Calculated properties

[HSE] Si vacancy near the interface of an Al₂O₃ layer on 4H-SiC(0001), 0.8 Å into the 4H-SiC from interface 1, the Si face, (0001), of 4H-SiC against Al2O3, at a site bonded to 3 C + 1 O, Fermi level at the VBM of 4H-SiC, against Si (remark: one site in one model; the defect moves or rebonds away from this site; not checked against measurements): ΔHf (q = +2) = 3.90 eV, ΔHf (q = +1) = 5.84 eV
[r²SCAN] missing O atom near the interface of amorphous HfO₂ with amorphous Al₂O₃, 4.1 Å inside amorphous HfO₂ from interface 1, site with 3 bonds to Hf, EF set at EV of amorphous HfO₂, exchange with O₂ molecules (remark: one site in one model; not converged with the cell's size; a lower structure may be missing; not checked against measurements): ΔHf (q = +2) = 1.79 eV
[rev-vdW-DF2] Zr(C2H4)CpCl2 adsorbed on Al-terminated D023-ZrAl3(110) (remark: this method missed its lab check): formation energy taking Zr(s), CH₄(g), HCl(g) and H₂(g) as the reference states = 1.80 eV
[rev-vdW-DF2] Ni(PF₃) adsorbed on Ni-terminated δ-Ni₂Si(100) (axes b < a < c) precovered with 15.3 Si per nm², slab cell with a surface area of 1.05 nm² (remark: this method missed its lab check on clean surfaces): formation energy taking Ni(s), HF(g), PH₃(g) and H₂(g) as the reference states = -2.98 eV, adsorption energy relative to that on the clean surface (positive = destabilized) = 0.00 eV
[r²SCAN] N vacancy near the SiO₂/GaN interface, polar faces of GaN, 0.7 Å into the GaN from interface 2, the N face, (000-1), of GaN against SiO2, at a site bonded to 3 Ga + 1 Si, Fermi level at the VBM of GaN, against N2 molecules (remark: one site in one model; the defect moves or rebonds away from this site; not checked against measurements): ΔHf (q = +2) = 0.90 eV, ΔHf (q = +1) = 0.71 eV
[r²SCAN] interstitial C near the nitrided SiO₂/4H-SiC(11-20) interface, 0.1 Å into the amorphous SiO2 from interface 2, bonded to 1 H + 1 N + 1 Si at charge +2, bonded to 1 O + 2 Si at charge -2, Fermi level at the VBM of 4H-SiC, against graphite (remark: one site in one model; includes a wider rearrangement of the stack; its rebonding leaves an atom further out short of a bond; not converged with the cell's size; not checked against measurements): ΔHf (q = -2) = 9.53 eV
[r2SCAN+rVV10//rev-vdW-DF2] Ir(100) with adsorbed Ir(CH₂CHCH₂)(CO)₂ (remark: the same calculation in rev-vdW-DF2 missed its lab check): formation energy taking Ir(s), CH₄(g), H₂O(g) and H₂(g) as the reference states = 4.08 eV
[optB88-vdW//rev-vdW-DF2] NH₂(ads) on NH-precovered Mo(321) with a NH areal density of 14.4 × 10^14 cm⁻², slab cell with a surface area of 1.11 nm² (remark: the same calculation in rev-vdW-DF2 missed its lab check on clean surfaces; the search may have missed a lower arrangement of the layer): formation energy with NH₃(g) and H₂(g) as reference states = -1.34 eV, adsorption energy relative to that on the clean surface (positive = destabilized) = 0.41 eV